First-principles data

Calculations on gaseous Si(NEtMe)(OMe)2⁻ (singlet, anion of: (ethylmethylamido)dimethoxosilicon) with ωB97X-D3(BJ) yield a Hirshfeld atomic charge of Si of 0.02 e, a q_Hirshfeld(NEtMe) of -0.36 e and a Hirshfeld q(OMe) per ligand of -0.33 e. With ωB97X-D3(BJ), we obtain for gaseous Si(NHtBu)⁻ (triplet, anion of: (tert-butylamido)silicon) (remark: a ground state's spin is unsure; the ion is at best metastable) a Hirshfeld atomic charge of Si of -0.59 e, a Hirshfeld charge on the tert-butylamido ligand of -0.40 e, a spin population (Hirshfeld) of the silicon atom of 1.68 and a Hirshfeld spin population on the tert-butylamido ligand of 0.32. With ωB97X-D3(BJ), we obtain for gaseous SiCl2(OH)2⁺ (doublet, cation of: dichlorodihydroxysilane) a Hirshfeld atomic charge of Si of 0.60 e, a Hirshfeld net atomic charge on each chlorine of 0.21 e, a q_Hirshfeld per OH ligand of -0.02 e, a spin population (Hirshfeld) of the silicon atom of 0.01, a spin population (Hirshfeld) of each chlorine atom of 0.50 and a spin population on each coordinated hydroxide from Hirshfeld analysis of 0.00. With ωB97X-D3(BJ), we obtain for gaseous SiPhF3⁺ (doublet, cation of: trifluoro(phenyl)silane) a Hirshfeld atomic charge of Si of 0.64 e, a Hirshfeld charge on the phenyl ligand of 0.84 e, a Hirshfeld net atomic charge on each fluorine of -0.16 e, a spin population (Hirshfeld) of the silicon atom of 0.00, a Hirshfeld spin population on the phenyl ligand of 1 and a spin population (Hirshfeld) of each fluorine atom of 0.00.